Calculated properties

Formula, Symmetry, System, Functional, Remark, Formation energy [eV]
Sc2Cu2Bi, P4/mbm, "Sc(Bi)^{×} defect, 30-atom cell, from the pure elements", DFT (r2SCAN), -, 0.9
RhPd3Te6, R3, "neutral Te vacancy (site 1 of 2), 30-atom cell, from the pure elements", PET-OMAD-S (machine-learned potential), -, 1.7
La3Au8In3, C2/m, "In(La)^{×} defect (18-fold site), 28-atom cell, from the pure elements", mBEEF, doubtful: it includes the strain energy of another functional's geometry, 2.9
Sn8Si7C, Cm, "Sn(i)^{×} defect, 48-atom cell, from the pure elements", PET-OMat-S (machine-learned potential), -, 1.3
Cd6HgTe7, P1, "H(i)^{×} defect, 28-atom cell, from the pure elements", DFT (r2SCAN), -, 1.7
TiV2Sb, P4_2/mmc, "Vac(V)^{×} defect, 32-atom cell, from the pure elements", r2SCAN+SOC, doubtful: it includes the strain energy of another functional's geometry, 1.7
SrPd4Si, Pmma, "neutral Sr vacancy, 24-atom cell, from the pure elements", GAM, doubtful: it includes the strain energy of another functional's geometry, 2.5
Mn2TiCrTe6, R3, "V(Mn)^{×} defect (next to 1 Cr and 6 Te), 30-atom cell, from the pure elements", DFT (r2SCAN), -, 1.4
Pd4Te5S3, P3m1, "Te(S)^{×} defect (site 3 of 3), 36-atom cell, from the pure elements", DFT (r2SCAN), doubtful: it includes the strain energy of another functional's geometry, -0.4
KTcCl3, Cc, "Cl(i)^{×} defect, 40-atom cell, from the pure elements", DFT (r2SCAN), -, -0.6
LaYAgZn, P4mm, "Ag(i)^{×} defect, 32-atom cell, from the pure elements", PET-OMat-S (machine-learned potential), -, 1.3
Ti3Ru2Cu, P4/mmm, "Ti(Ru)^{×} defect, 24-atom cell, from the pure elements", vdW-DF3-opt2, doubtful: it includes the strain energy of another functional's geometry, 1.8